{"formula": "amorphous InGaZnO4 of low density (5.24 g/cm³)", "case": "O atom (bonded to 2 In, 1 Ga and 1 Zn; 3.24 Å from the defect) at an O vacancy (charge 0; the missing O was bonded to 2 In and 1 Ga; nearest metals In at 1.7 Å, In at 1.8 Å, Ga at 2.2 Å, Ga at 2.9 Å and In at 3.4 Å)", "xc": "LAK on r²SCAN geometries", "remark": "such values missed their lab check; a learned potential made the glass", "¹⁷O quadrupolar coupling constant C_Q [MHz]": -1.70}